compound	symmetry	case	measured	theory	remark	result
MoNbCr2N4	P3m1, #156	C incorporated on the N sublattice (next to 3 Cr and 3 Nb), site fraction 1/16	-	DFT-r2SCAN	-	lattice parameter a 2.803 Å; c 10.88 Å; average of the 6 shortest interatomic distances from the doping site 2.133 Å; volume change per atom 0.273 %
Ga2NiV	P4/mmm, #123	-	-	MACE-MPA-0 (machine-learned potential)	-	lowest optical phonon frequency at Γ (imaginary shown as negative) 108.0 1/cm
GaAu2Zr(110) slab	Fm-3m, #225	slab thickness = 9.3 Å	-	DFT-PBEsol	-	surface energy σ 1.23 J/m2
Heusler AlCo2Ta	-	Re incorporated on the Ta sublattice, site fraction 1/8	-	SOGGA11	-	electronic DOS in a window of about ±0.4 eV centered on the Fermi energy 0.742 states/eV per atom; spin polarisation of the electronic states near the Fermi level -17.37 %; net μ_spin per cell 15.03 μB; maximum site-projected spin moment 0.972 μB
SnInSr2(100) slab	P21/m, #11	slab thickness = 12.5 Å	-	DFT-HSE06	-	work function Φ 3.03 eV
MnW4(100) slab	I4/m, #87	slab thickness = 3.4 Å	-	HISS	-	net magnetic moment μ 0.81 μB per atom
BiPt28Si41	P-6, #174	-	-	r2SCAN+SOC	-	electronic DOS in a window of about ±0.4 eV centered on the Fermi energy 0.267 states/eV per atom
NiPt4La	P-31m, #162	Ir incorporated on the Pt sublattice (6-fold site), site fraction 1/24	-	DFT-r2SCAN	-	electronic DOS in a window of about ±0.4 eV centered on the Fermi energy 0.713 states/eV per atom
Rh5Mg4Ge(110) slab	P4/mmm, #123	slab thickness = 4.3 Å	-	DFT-HSE06	-	calculated E_gap 0.00 eV
Mo4Nb	Fmmm, #69	-	-	PET-MAD-S 1.6 (machine-learned potential)	-	bulk modulus B0 166 GPa
RuRh2Pt	I-4m2	(100) surface, 9.5 Å film	-	DFT-HSE06	-	work function Φ 5.26 eV
ordered W0.5Mo0.5S0.5Se1.5	-	nanosheet	-	DFT-PBEsol	doubtful	ionization potential (IP) 5.54 eV
CoPd3	I4/mmm	(100) surface, 3.8 Å film	-	DFT-r2SCAN	-	net magnetic moment μ 0.81 μB per atom
orthorhombic CuGeO3	Pmma	C substituting for Ge, 1 in 6	-	r2SCAN+D3(BJ)	not the ground state	net μ_spin per cell 6 μB; maximum site-projected spin moment 0.709 μB
Ti3C2O(010) slab	C2/m, #12	slab thickness = 4.5 Å	-	DFT (LDA)	-	calculated E_gap 0.00 eV
GeSiCSn	I212121, #24	neutral Ge antisite on the Sn site, relative to the pure elements, supercell of 32 atoms	-	DFT-HSE06	-	E_f -0.32 eV
stannite ZnCu2GeTe4	-	Ti incorporated on the Zn sublattice, site fraction 1/4	-	DFT-r2SCAN	-	substitution energy E_sub 0.05 eV
Bi2BaO6(010) slab	Fddd, #70	slab thickness = 8.1 Å	bulk Bi2BaO6 (P-31m): optical gap = 2.6 eV (diffuse reflectance)	DFT-HSE06	-	calculated E_gap 2.89 eV
CuPd2Fe(100) slab	I4/mmm, #139	slab thickness = 5.8 Å	-	HISS	doubtful: the cells may be in different spin or electronic states, so their differences needn't come from the stated change	electronic DOS in a window of about ±0.2 eV centered on the Fermi energy 0.236 states/eV per atom; spin polarisation of the electronic states near the Fermi level -1.35 %; maximum site-projected spin moment 3.695 μB
Zr5Te4	I4/m, #87	Hf incorporated on the Zr sublattice (7-fold site), site fraction 1/15	-	optB88-vdW	-	electronic DOS in a window of about ±0.4 eV centered on the Fermi energy 0.684 states/eV per atom
ordered Sn0.375Ge0.5625Si0.0625	Cm, #8	neutral Sn vacancy (site 1 of 6), relative to the pure elements, supercell of 32 atoms	-	TPSS	doubtful: it includes the strain energy of another functional's geometry	E_f 0.57 eV
PbO2	Pnnm	F substituting for O, 1 in 16	-	DFT-PBEsol	-	lattice parameter a 5.017 Å; cell parameter along the b axis 5.019 Å; c 3.443 Å; average of the 3 shortest interatomic distances from the doping site 2.345 Å; volume change per atom 1.866 %
Mn2LaBSi2	P4/mmm, #123	N incorporated on the B sublattice, site fraction 1/4	-	DFT-r2SCAN	doubtful: the cells may be in different spin or electronic states, so their differences needn't come from the stated change	substitution energy E_sub -1.92 eV
CuMgSb(10-10) slab	P63mc, #186	slab thickness = 7.5 Å	-	DFT-PBEsol	-	work function Φ 4.28 eV
CaAs2	P21/m	(010) surface, 9.4 Å film	-	SCAN	doubtful: it includes the strain energy of another functional's geometry	surface energy σ 0.77 J/m2
Au4YCa3	Im-3m, #229	Mg incorporated on the Ca sublattice, site fraction 1/12	-	DFT-r2SCAN	-	lattice parameter a 7.148 Å; average of the 8 shortest interatomic distances from the doping site 3.010 Å; volume change per atom -1.358 %
AgCsPSe3	P21/c, #14	neutral Se vacancy (site 3 of 3), relative to the pure elements, supercell of 24 atoms	-	DFT-HSE06	doubtful: it includes the strain energy of another functional's geometry	E_f 0.81 eV
Sn2Au9Ca3(001) slab	C2/m, #12	slab thickness = 13.4 Å	-	DFT-HSE06	-	work function Φ 3.64 eV
La4CoTe2	I4/mmm	-	-	DFT-HSE06	-	electronic DOS in a window of about ±0.2 eV centered on the Fermi energy 0.567 states/eV per atom
L10 CuAu	-	Co incorporated on the Au sublattice, site fraction 1/16	-	BEEF-vdW	doubtful: it includes the strain energy of another functional's geometry	substitution energy E_sub 0.91 eV
HgIn2PbCl4	C2/m	-	-	sX-LDA	-	calculated minimum direct energy gap 2.353 eV
Sr2Cu3O5	Cmmm	Ca substituting for Sr, 1 in 8	-	DFT-HSE06	-	electronic DOS in a window of about ±0.4 eV centered on the Fermi energy 0.209 states/eV per atom